DFT results

We ran G0W0@r2SCAN + r2SCAN relaxation energies on interstitial N in cubic SrTiO3 (remark: a lower state may be missing; the host's gap is unsure; not converged with the cell's size; not checked against measurements) and found that its (3+/2+) defect level above the top of the valence band is 0.85 eV and its acceptor ionization energy (0/-) is 2.16 eV.
When Br on the As site in cubic AlAs is calculated with G0W0@r2SCAN + r2SCAN relaxation energies (remark: not converged with the cell's size; not checked against measurements), the (2+/+) defect level above the top of the valence band is 1.76 eV and the (+/0) defect level above the top of the valence band is 1.95 eV.
We ran hybrid DFT (HSE06) on Pt on Ga's site in wurtzite GaN (P63mc) (net spin 2 μB at charge -1 and 1 μB at charge -2) and found that its (-/2-) defect level above the top of the valence band is 3.06 eV and its (-/2-) defect level below the bottom of the conduction band is 0.16 eV.
We ran hybrid DFT (HSE06) on Mo on the Zn site in B4 ZnO (ground-state structure at each charge state q) (remark: not checked against measurements) and found that its (3+/2+) defect level above the top of the valence band is 1.09 eV, its pressure derivative of the (+3/+2) level position above the valence-band maximum is -39 meV/GPa and its pressure dependence of the (+3/+2) level depth below EC, d(EC − ET)/dP is 55 meV/GPa.
When interstitial Ta in zincblende InAs is calculated with r2SCAN+rVV10 with HSE06 band edges (remark: a lower state may be missing; spin-orbit coupling matters here, and is left out; less sure for a partly filled d or f shell; an unsure finite-size correction; this method missed its lab check), the (4+/3+) defect level above the top of the valence band is 0.38 eV and the (4+/3+) defect level below the bottom of the conduction band is 0.04 eV.
When Zn on the Si site in 4H-SiC (Wyckoff 2b site, 4-fold coordinated by C, mean neighbour distance 1.89 Å) is calculated with hybrid DFT (HSE06) (remark: a charge may not be stable; the host's gap may be too narrow), the (+/0) defect level above the top of the valence band is 0.24 eV, the donor ionization energy (+/0) is 2.90 eV, the acceptor ionization energy (0/-) is 0.74 eV, the (0/-) defect level below the bottom of the conduction band is 2.40 eV, the (-/2-) defect level above the top of the valence band is 1.24 eV and the (-/2-) defect level below the bottom of the conduction band is 1.90 eV.
We ran r2SCAN+rVV10 on In-for-Te substitution in a freestanding 2H-phase MoTe2 monolayer (remark: such values missed their lab check) and found that its (+/0) defect level above the top of the valence band is -0.02 eV, its donor ionization energy (+/0) is 1.19 eV, its (+1/0) transition level referenced to vacuum is -5.09 eV, its acceptor ionization energy (0/-) is 0.79 eV, its (0/-) defect level below the bottom of the conduction band is 0.38 eV and its (0/-1) transition level referenced to vacuum is -4.29 eV.
When vanadium on the Ga site in InGaZnO4 (P2/m, #10) (cations ordered, energetically most favourable configuration at each charge) is calculated with hybrid DFT (HSE06) (remark: not checked against measurements), the (+/0) defect level above the top of the valence band is 2.55 eV, the pressure derivative of the (+1/0) level position above the valence-band maximum is -6 meV/GPa and the pressure dependence of the (+1/0) level depth below EC, d(EC − ET)/dP is 29 meV/GPa.
We ran dielectric-dependent range-separated hybrid r2SCAN on O2 on Se's site in free-standing monolayer 1T-SnSe2 (remark: one charge is never the lowest in HSE06 (negative U); such values missed their lab check) and found that its (+/0) defect level above the top of the valence band is 0.50 eV, its donor ionization energy (+/0) is 1.86 eV and its (+1/0) transition level referenced to vacuum is -6.54 eV.
We ran hybrid DFT (HSE06) on W on S's site in free-standing monolayer WS2 (2H) under 2% biaxial tension (remark: such values missed their lab check) and found that its (+/0) defect level above the top of the valence band is 0.56 eV, its donor ionization energy (+/0) is 1.32 eV, its (+1/0) transition level referenced to vacuum is -5.47 eV, its acceptor ionization energy (0/-) is 1.69 eV, its (0/-) defect level below the bottom of the conduction band is 0.18 eV and its (0/-1) transition level referenced to vacuum is -4.33 eV.
When a vacancy of Sb in free-standing monolayer antimonene (buckled honeycomb) is calculated with dielectric-dependent range-separated hybrid r2SCAN (remark: such values missed their lab check), the acceptor ionization energy (0/-) is 1.79 eV, the (0/-) defect level below the bottom of the conduction band is 0.74 eV and the (0/-1) transition level referenced to vacuum is -3.84 eV.
We ran DD-r2SCAN on Ir on the Al site in alpha-Al2O3 (R-3c, #167) (M_tot = 3 μ_B at q = +3, M_tot = 2 μ_B at q = +2) and found that its (3+/2+) defect level above the top of the valence band is 0.97 eV and its (3+/2+) defect level below the bottom of the conduction band is 9.17 eV.
When interstitial Co in YAl3N4 (Cm, #8) (ordered alloy) is calculated with hybrid DFT (HSE06) (remark: a lower state may be missing; less sure for a partly filled d or f shell; the host's gap may be too narrow; this method missed its lab check), the (3+/2+) defect level above the top of the valence band is 0.77 eV, the (3+/2+) defect level below the bottom of the conduction band is 2.97 eV, the (2+/+) defect level above the top of the valence band is 1.18 eV, the (2+/+) defect level below the bottom of the conduction band is 2.56 eV, the (+/0) defect level above the top of the valence band is 2.79 eV and the donor ionization energy (+/0) is 0.95 eV.
When O interstitial in amorphous In-Ga-O (In:Ga = 1:1) (at a site where it rests at charge 0 as a peroxide ion, with O bonded to Ga at 1.95 Å, and O bonded to Ga at 1.92 Å, Ga at 1.96 Å) is calculated with DFT (r2SCAN) (remark: a learned potential made the glass; not checked against measurements, and a related check on crystals missed; one site in one model), the (0/2-) defect level above the top of the valence band is 0.87 eV.
When Hf-substitutional Nb in freestanding ML 1T-HfSe2 is calculated with r2SCAN+rVV10 (remark: such values missed their lab check), the (+/0) defect level above the top of the valence band is 0.26 eV, the donor ionization energy (+/0) is 0.70 eV, the (+1/0) transition level referenced to vacuum is -5.64 eV, the acceptor ionization energy (0/-) is 0.73 eV, the (0/-) defect level below the bottom of the conduction band is 0.23 eV and the (0/-1) transition level referenced to vacuum is -5.17 eV.
When interstitial Cu in MgO (Fm-3m, #225) is calculated with DD-RSH-CAM (remark: a lower state may be missing; less sure for a partly filled d or f shell; the host's gap may be too wide; this method missed its lab check), the (2+/+) defect level above the top of the valence band is 3.05 eV, the (2+/+) defect level below the bottom of the conduction band is 5.47 eV, the (+/0) defect level above the top of the valence band is 7.96 eV, the donor ionization energy (+/0) is 0.57 eV, the acceptor ionization energy (0/-) is 8.33 eV and the (0/-) defect level below the bottom of the conduction band is 0.20 eV.
We ran dielectric-dependent range-separated hybrid r2SCAN on Os on Mo's site in free-standing monolayer 2H-MoS2 (remark: such values missed their lab check) and found that its acceptor ionization energy (0/-) is 2.55 eV, its (0/-) defect level below the bottom of the conduction band is 0.20 eV and its (0/-1) transition level referenced to vacuum is -4.11 eV.
We ran r2SCAN+rVV10 + SOC on substitutional P on the Se site in a freestanding pentagonal PdSe2 monolayer (remark: such values missed their lab check) and found that its (+/0) defect level above the top of the valence band is -0.07 eV, its donor ionization energy (+/0) is 1.68 eV, its (+1/0) transition level referenced to vacuum is -5.68 eV, its acceptor ionization energy (0/-) is 1.23 eV, its (0/-) defect level below the bottom of the conduction band is 0.37 eV and its (0/-1) transition level referenced to vacuum is -4.37 eV.
When a divacancy (V2) in diamond cubic Si (Fd-3m, #227) (M_tot = 1 μ_B at q = +1, M_tot = 0 μ_B at q = 0) is calculated with hybrid DFT (HSE06) (remark: may be a broken-symmetry spin state), the (+/0) defect level above the top of the valence band is 0.17 eV and the donor ionization energy (+/0) is 0.96 eV.
When interstitial Ru in B-Ta2O5 (C2/c) is calculated with r2SCAN with HSE06 band edges (remark: not converged with the cell's size; a lower state may be missing; less sure for a partly filled d or f shell; an unsure finite-size correction; the carriers may be the host's own; a charge may not be stable; the host's gap is unsure), the (6+/5+) defect level above the top of the valence band is 0.36 eV and the (6+/5+) defect level below the bottom of the conduction band is 4.38 eV.
We ran r2SCAN with HSE06 band edges on P on the Ti site in Pb2ZrTiO6 (R3m, #160) (remark: the host's gap is unsure; this method missed its lab check) and found that its (+/-) defect level above the top of the valence band is 2.87 eV and its (+/-) defect level below the bottom of the conduction band is 1.01 eV.
We ran r2SCAN+rVV10 + SOC on substitutional P on the Se site of freestanding single-layer Janus WSSe (2H phase) (remark: a carrier spreads over the cell; such values missed their lab check) and found that its acceptor ionization energy (0/-) is 0.37 eV, its (0/-) defect level below the bottom of the conduction band is 1.21 eV and its (0/-1) transition level referenced to vacuum is -5.05 eV.
When a pair made of interstitial H and Ti on the Hf site in monoclinic HfO2 (P2_1/c, #14) (ground-state structure at each charge state q) is calculated with DFT (r2SCAN) (remark: not checked against measurements), the (+/0) defect level above the top of the valence band is 2.90 eV, the pressure derivative of the (+1/0) level position above the valence-band maximum is 6 meV/GPa and the pressure dependence of the (+1/0) level depth below EC, d(EC − ET)/dP is -1 meV/GPa.
We ran r2SCAN+rVV10 on C interstitial within a freestanding 2H-WSe2 monolayer (remark: the same atoms are lower as another defect; such values missed their lab check) and found that its (+/0) defect level above the top of the valence band is -0.18 eV, its donor ionization energy (+/0) is 1.88 eV and its (+1/0) transition level referenced to vacuum is -5.53 eV.